crystal; case; method; remark; result
amorphous SiBCN (hydrogen content 8 at.%, cell composition Si28B24N54C8H10); reaction Si-N + H2O → Si-OH + H-N of one molecule with one Si-N bond, one representative bond, d(Si–N) = 1.72 Å, attacked Si bound to 3 N + 1 C, leaving N to 1 B + 2 Si, angles to the bond at N = 108°, 117°; PBE0-D3(BJ) on r2SCAN+rVV10 geometries; "the glass is a bond-switching model; this glass's gap and easiest reactions may be those of defects"; "calculated HOMO–LUMO gap at Γ of the initial molecule-free cell 3.82 eV; calculated Γ–Γ gap of the periodic cell at the reactant-complex geometry 3.89 eV"
amorphous SiC:H with a hydrogen content of 42 at.% (simulation cell Si40C44H60); reaction Si-CH3 + H2 → Si-H + CH4 of one molecule with one Si-CH3 bond, attack at Si in 4-fold C coordination, breaking a typical 1.86 Å bond to C, which has 3 H and 1 Si nearest neighbors and bond angles of 107°, 113° and 114° with that bond; PBE0-D3(BJ) on r2SCAN+rVV10 geometries; the glass is a bond-switching model; "calculated HOMO–LUMO gap at Γ of the initial molecule-free cell 4.35 eV; calculated Γ–Γ gap of the periodic cell at the reactant-complex geometry 4.35 eV; calculated Γ-point band gap of the cell at the transition state 4.29 eV; calculated band gap Eg of the simulation cell (Γ point, product) 4.35 eV"
amorphous MgSiO3; reaction Si-O + NH3 → Si-NH2 + H-O of one molecule with one Si-O bond, at one 1.56 Å bond picked for a low transition state and for a low product, with the attacked Si bonded to 4 O, and the leaving O to 1 Si and 1 Mg at an angle of 135° to the bond; PBE0-D3(BJ) on r2SCAN+rVV10 geometries; a learned potential made the glass; "calculated HOMO–LUMO gap at Γ of the initial molecule-free cell 6.18 eV; calculated Γ–Γ gap of the periodic cell at the reactant-complex geometry 6.36 eV"
amorphous Si36N22C28H54 (SiCN:H, [H] = 39 at.%); reaction Si-H + HBr → Si-Br + H2 of one molecule with one Si-H bond, at a 1.5 Å scissile bond chosen as representative, where the attacked silicon has 1 H, 1 N and 2 C ligands and the leaving hydrogen binds 1 Si; PBE0-D3(BJ) on r2SCAN+rVV10 geometries; the glass is a bond-switching model; "calculated HOMO–LUMO gap at Γ of the initial molecule-free cell 5.49 eV; calculated Γ–Γ gap of the periodic cell at the reactant-complex geometry 5.53 eV; calculated Γ-point band gap of the cell at the transition state 3.69 eV; calculated band gap Eg of the simulation cell (Γ point, product) 5.52 eV"
phosphosilicate glass with one P to eight Si (modelled as Si32P4O74); reaction P-O + H2 → P-H + H-O of one molecule with one P-O bond, at one 1.58 Å bond picked for a low transition state, with the attacked P bonded to 4 O, and the leaving O to 1 P and 1 Si at an angle of 143° to the bond; PBE0-D3(BJ) on r2SCAN+rVV10 geometries; "the glass is a bond-switching model; the highest of 2 saddles; the H passes by way of another atom; a higher saddle may lie on the way"; calculated Γ-point band gap of the cell at the transition state 6.10 eV
amorphous Si46N32C26H28 (SiCN:H, [H] = 21 at.%); reaction Si-H + HF → Si-F + H2 of one molecule with one Si-H bond, at one Si–H bond of length 1.49 Å chosen for a low saddle-point energy, with nearest neighbours 1 H, 1 N and 2 C for the attacked atom and 1 Si for the leaving atom; r2SCAN+rVV10; "the glass is a bond-switching model; this glass's gap and easiest reactions may be those of defects"; "calculated HOMO–LUMO gap at Γ of the initial molecule-free cell 3.15 eV; calculated Γ–Γ gap of the periodic cell at the reactant-complex geometry 3.38 eV; calculated band gap Eg of the simulation cell (Γ point, product) 3.41 eV"
hydrogenated amorphous silicon nitride (SiN:H) with 20% H (modelled as Si44N62H26); reaction Si-H + NH3 → Si-NH2 + H2 of one molecule with one Si-H bond, at one 1.49 Å bond picked for a low product, with the attacked Si bonded to 1 H and 3 N, and the leaving H to 1 Si; PBE0-D3(BJ) on r2SCAN+rVV10 geometries; the glass is a bond-switching model; "calculated HOMO–LUMO gap at Γ of the initial molecule-free cell 5.20 eV; calculated Γ–Γ gap of the periodic cell at the reactant-complex geometry 5.21 eV; calculated Γ-point band gap of the cell at the transition state 5.17 eV; calculated band gap Eg of the simulation cell (Γ point, product) 5.32 eV"
Si3N4 in the amorphous state; reaction Si-N + H2S → Si-SH + H-N of one molecule with one Si-N bond, local geometry of one bond selected for a low transition state: length 1.78 Å, Si–N–Si angles involving it 116° and 125°, 4 N nearest neighbours at the attacked Si, 3 Si at the leaving N; PBE0-D3(BJ) on r2SCAN+rVV10 geometries; "a learned potential made the glass; the molecule splits at another bond first; the attacked bond doesn't fully break"; calculated band gap Eg of the simulation cell (Γ point, product) 4.90 eV
amorphous Hf2Si2O5N2; reaction Si-O + HF → Si-F + H-O of one molecule with one Si-O bond, at one 1.63 Å bond picked as typical, with the attacked Si bonded to 1 O and 3 N, and the leaving O to 2 Si at an angle of 132° to the bond; r2SCAN+rVV10; "a learned potential made the glass; the molecule splits at another bond first; the attacked bond doesn't fully break"; calculated band gap Eg of the simulation cell (Γ point, product) 2.99 eV
OH-containing amorphous SiO2 (OH/Si molar ratio 1/6, cell composition Si36O75H6); reaction Si-O + NH3 → Si-NH2 + H-O of one molecule with one Si-O bond, one site chosen for a low-lying TS, d(Si–O) = 1.63 Å, ∠Si–O–Si = 138°, 4 O on the attacked Si, 2 Si on the leaving O; PBE0-D3(BJ) on r2SCAN+rVV10 geometries; the glass is a bond-switching model; "calculated HOMO–LUMO gap at Γ of the initial molecule-free cell 8.26 eV; calculated Γ–Γ gap of the periodic cell at the reactant-complex geometry 7.77 eV; calculated Γ-point band gap of the cell at the transition state 7.28 eV; calculated band gap Eg of the simulation cell (Γ point, product) 7.51 eV"
amorphous Ta2O5; reaction Ta-O + HF → Ta-F + H-O of one molecule with one Ta-O bond, at one 2.01 Å bond picked for a low transition state, with the attacked Ta bonded to 5 O, and the leaving O to 3 Ta at angles of 100° and 141° to the bond; PBE0-D3(BJ) on r2SCAN+rVV10 geometries; "a learned potential made the glass; the attacked bond doesn't fully break"; "calculated Γ-point band gap of the cell at the transition state 5.55 eV; calculated band gap Eg of the simulation cell (Γ point, product) 5.55 eV"
HfO2 in the amorphous state; reaction Hf-O + CH3OH → Hf-OCH3 + H-O of one molecule with one Hf-O bond, one typical site: 2.17 Å bond, attacked Hf with 7 O neighbors, leaving O with 4 Hf neighbors, angles to the bond 101°, 106° and 130°; PBE0-D3(BJ) on r2SCAN+rVV10 geometries; "a learned potential made the glass; the attacked bond doesn't fully break; a higher saddle may lie on the way"; calculated Γ-point band gap of the cell at the transition state 6.29 eV
As2Se3 in the amorphous state; reaction As-Se + H2O → As-OH + H-Se of one molecule with one As-Se bond, for cleavage of one 2.4 Å bond chosen for its low transition- and final-state energies, with attack on As bound to 3 Se and the leaving Se bridging 2 As at 86°; PBE0-D3(BJ) on r2SCAN+rVV10 geometries; a learned potential made the glass; "calculated HOMO–LUMO gap at Γ of the initial molecule-free cell 2.62 eV; calculated Γ–Γ gap of the periodic cell at the reactant-complex geometry 2.47 eV"
Si2N2O in the amorphous state; reaction Si-N + H2O → Si-OH + H-N of one molecule with one Si-N bond, reaction at one 1.87 Å bond selected for a low product state, where the attacked Si has 1 O and 3 N ligands and the departing N binds 3 Si at 89° and 153° to that bond; PBE0-D3(BJ) on r2SCAN+rVV10 geometries; a learned potential made the glass; "calculated HOMO–LUMO gap at Γ of the initial molecule-free cell 4.96 eV; calculated Γ–Γ gap of the periodic cell at the reactant-complex geometry 4.93 eV; calculated band gap Eg of the simulation cell (Γ point, product) 5.08 eV"
amorphous SiOCN (hydrogen content 11 at.%, cell composition Si40O40N18C10H14); reaction Si-N + HF → Si-F + H-N of one molecule with one Si-N bond, one typical site, r(Si–N) = 1.72 Å, CN of attacked Si = 2 O + 2 N, CN of leaving N = 3 Si, θ(Si–N–Si) = 118°, 118° from the reacting bond; PBE0-D3(BJ) on r2SCAN+rVV10 geometries; "the glass is a bond-switching model; the attacked bond doesn't fully break"; calculated band gap Eg of the simulation cell (Γ point, product) 6.08 eV
x = 1.5 composition of a-SiOₓ modeled by Si44O66; reaction Si-Si + H2O → Si-OH + H-Si of one molecule with one Si-Si bond, at one 2.41 Å bond picked for a low transition state, with the attacked Si bonded to 2 O and 2 Si, and the leaving Si to 4 Si at angles of 97°, 118° and 121° to the bond; PBE0-D3(BJ) on r2SCAN+rVV10 geometries; the glass is a bond-switching model; "calculated HOMO–LUMO gap at Γ of the initial molecule-free cell 5.01 eV; calculated Γ–Γ gap of the periodic cell at the reactant-complex geometry 5.11 eV; calculated Γ-point band gap of the cell at the transition state 4.12 eV; calculated band gap Eg of the simulation cell (Γ point, product) 4.95 eV"
Si-rich hydrogenated amorphous silicon nitride (a-SiN:H, 13 at.% H, Si52N56H16 supercell); reaction Si-H + HF → Si-F + H2 of one molecule with one Si-H bond, at one 1.49 Å bond picked for a low transition state, with the attacked Si bonded to 1 H, 2 N and 1 Si, and the leaving H to 1 Si; PBE0-D3(BJ) on r2SCAN+rVV10 geometries; the glass is a bond-switching model; "calculated HOMO–LUMO gap at Γ of the initial molecule-free cell 4.08 eV; calculated Γ–Γ gap of the periodic cell at the reactant-complex geometry 4.05 eV; calculated Γ-point band gap of the cell at the transition state 4.09 eV; calculated band gap Eg of the simulation cell (Γ point, product) 4.07 eV"
7 at.% F-doped silica glass (SiOF) modeled as Si36F8O68; reaction Si-F + H2 → Si-H + HF of one molecule with one Si-F bond, one bond (1.58 Å) selected as representative, nearest neighbors of the attacked Si: F 1.58 Å, O 1.61 Å, O 1.61 Å, O 1.61 Å, leaving F bonded to 1 Si; PBE0-D3(BJ) on r2SCAN+rVV10 geometries; the glass is a bond-switching model; "calculated HOMO–LUMO gap at Γ of the initial molecule-free cell 8.45 eV; calculated Γ–Γ gap of the periodic cell at the reactant-complex geometry 8.49 eV; calculated Γ-point band gap of the cell at the transition state 8.47 eV; calculated band gap Eg of the simulation cell (Γ point, product) 8.49 eV"
OSG network (SiCOH) of composition Si27C18O45H54 with 1.5 silicon atoms per CH3 group; reaction Si-O + NH3 → Si-NH2 + H-O of one molecule with one Si-O bond, one site chosen for a low-lying TS, d(Si–O) = 1.63 Å, ∠Si–O–Si = 126°, 4 O on the attacked Si, 2 Si on the leaving O; PBE0-D3(BJ) on r2SCAN+rVV10 geometries; the glass is a bond-switching model; "calculated HOMO–LUMO gap at Γ of the initial molecule-free cell 7.88 eV; calculated Γ–Γ gap of the periodic cell at the reactant-complex geometry 6.72 eV; calculated Γ-point band gap of the cell at the transition state 7.05 eV; calculated band gap Eg of the simulation cell (Γ point, product) 7.47 eV"
amorphous Al2O3; reaction Al-O + H2S → Al-SH + H-O of one molecule with one Al-O bond, at one 1.77 Å bond picked as typical, with the attacked Al bonded to 5 O, and the leaving O to 3 Al at angles of 127° and 130° to the bond; PBE0-D3(BJ) on r2SCAN+rVV10 geometries; a learned potential made the glass; calculated HOMO–LUMO gap at Γ of the initial molecule-free cell 6.29 eV
carbon-doped oxide (SiCOH) with one CH3 per Si (amorphous Si22C22O33H66 model); reaction Si-CH3 + HF → Si-F + CH4 of one molecule with one Si-CH3 bond, site selected as typical, Si–C distance 1.84 Å, first shell of 3 O and 1 C for the attacked Si, 3 H and 1 Si for the leaving C, Si–C–neighbor angles 109°, 111°, 113°; PBE0-D3(BJ) on r2SCAN+rVV10 geometries; the glass is a bond-switching model; "calculated HOMO–LUMO gap at Γ of the initial molecule-free cell 7.66 eV; calculated Γ–Γ gap of the periodic cell at the reactant-complex geometry 7.64 eV; calculated Γ-point band gap of the cell at the transition state 7.66 eV; calculated band gap Eg of the simulation cell (Γ point, product) 7.68 eV"
amorphous Na2Si2O5; reaction Na-O + H2O → Na-OH + H-O of one molecule with one Na-O bond, at one 2.2 Å bond picked as typical, with the attacked Na bonded to 6 O, and the leaving O to 1 Si and 3 Na at angles of 93°, 103° and 124° to the bond; r2SCAN+rVV10; a learned potential made the glass; "calculated HOMO–LUMO gap at Γ of the initial molecule-free cell 4.21 eV; calculated Γ–Γ gap of the periodic cell at the reactant-complex geometry 4.20 eV"
amorphous SiOₓ with x = 1.75 (modelled as Si40O70); reaction Si-Si + HF → Si-F + H-Si of one molecule with one Si-Si bond, at one 2.32 Å bond picked as typical, with the attacked Si bonded to 3 O and 1 Si, and the leaving Si to 3 O and 1 Si at angles of 104°, 114° and 115° to the bond; PBE0-D3(BJ) on r2SCAN+rVV10 geometries; the glass is a bond-switching model; "calculated HOMO–LUMO gap at Γ of the initial molecule-free cell 6.54 eV; calculated Γ–Γ gap of the periodic cell at the reactant-complex geometry 6.53 eV; calculated Γ-point band gap of the cell at the transition state 6.61 eV; calculated band gap Eg of the simulation cell (Γ point, product) 6.58 eV"
H-free a-SiO_xC_y with 9 at.% C (cell composition Si42C10O64); reaction Si-C + H2O → Si-OH + H-C of one molecule with one Si-C bond, attack at Si bearing 2 O and 2 C, at one 2.05 Å bond selected for a low-energy TS, leaving C attached to 4 Si with its other bonds at 100°, 101° and 113° to this one; PBE0-D3(BJ) on r2SCAN+rVV10 geometries; the glass is a bond-switching model; "calculated HOMO–LUMO gap at Γ of the initial molecule-free cell 6.71 eV; calculated Γ–Γ gap of the periodic cell at the reactant-complex geometry 6.71 eV; calculated Γ-point band gap of the cell at the transition state 5.47 eV; calculated band gap Eg of the simulation cell (Γ point, product) 6.79 eV"